DFT results

Task: estimate the PET-MAD-S 1.6 (machine-learned potential) result for Cd1 Hg2 Sn1 Te4 (Pmmm, orthorhombic) (remark: without LO-TO splitting).
Answer: highest phonon wavenumber at q = 0 (without LO–TO splitting) 116 cm⁻¹